Computed values

[PET-OMat-S (machine-learned potential)] cubic manganese platinum arsenide (MnPtAs) (space group No. 216): cell volume per atom = 18.1 Å3/atom